DFT results

According to RPBE, an O vacancy adjacent to the Ge(001)/GeO2 interface in model 2 (1.5 Å into the Ge from interface 1, total charge 0, reaction: Ge-Ge + H2O → Ge-OH + H-Ge) (remark: one path at one site in one model; the products have a lower arrangement; not checked against measurements) has an energy of the final state relative to the neutral site alone and H2O in the gas of 1.80 eV.